DFT results

When rhombohedral Ta<sub>5</sub>Nb in R-3m is calculated with LDA (VWN) (remark: doubtful: it includes the strain energy of another functional's geometry), the energy of mixing from Nb and Ta in the Fd-3m structure is -7.579 meV/atom.